compound & system & method & remark & nuclear quadrupole coupling constant C_Q of ⁶⁷Zn [MHz] \\
\hline
low-density non-crystalline InGaZnO$_{4}$ (mass density 5.24 g/cm³) & Zn atom (bonded to 3 O at 1.84 to 1.95 Å), defect-free, melt-quenched sample 5 & r2SCAN with semicore states & such values missed their lab check; a learned potential made the glass & 53.6 \\